Computed values

| compound | symmetry | lab value | theory | result |
|---|---|---|---|---|
| Ga6Se | Pbcm, orthorhombic | - | DFT (r2SCAN) | ρ 4.80 g/cc; E_hull (compound itself excluded from the hull) 57 meV atom⁻¹; energy of cohesion 2.94 eV atom⁻¹ |
| BaIrO5 | P-1 | - | r2SCAN+rVV10 | net magnetization 0.00 μB per atom |
| Li8Ti9C79 | Cmmm, orthorhombic | - | DFT (r2SCAN) | atomic volume 9.6 Å³ per atom |
| Li7O2 | P21/m | - | DFT (r2SCAN) | ρ 1.17 g/cc; E_hull (compound itself excluded from the hull) 14 meV atom⁻¹; energy of cohesion 3.17 eV atom⁻¹; total DOS at the Fermi energy 0.16 per eV per atom |
| HfNbNi2 | Pm | - | DFT (r2SCAN) | atomic volume 14.7 Å³ per atom |
| Sc2SnSiSe6 | P-1 | - | r2SCAN+rVV10 | ρ 4.65 g/cc; E_hull (compound itself excluded from the hull) 109 meV atom⁻¹; energy of cohesion 4.42 eV atom⁻¹ |
| NbTeF2 | C2/m, monoclinic | - | r2SCAN+rVV10 | formation enthalpy -2.13 eV atom⁻¹ |
| SrPt3Se4 | Pm-3n | - | r2SCAN+rVV10 | bulk elastic modulus 108 GPa |
| As2O3 | R3m, rhombohedral | As2O3 (monoclinic, P21/c): band gap = 4.0 eV | evGW0 | computed band gap Eg 5.83 eV |
| La6NbNi | P63/mmc | - | DFT (r2SCAN) | computed band gap Eg 0.00 eV |
| Sr2PtGe | Amm2, orthorhombic | - | r2SCAN+rVV10 | modulus of rigidity 18 GPa; Young's modulus E 47 GPa |
| NiGeO3 | R-3, rhombohedral | - | r2SCAN+U | maximum local magnetic moment 1.70 μB; spontaneous magnetization 0.00 T; FM stabilisation energy against the most favourable competing order -3 meV per magnetic atom |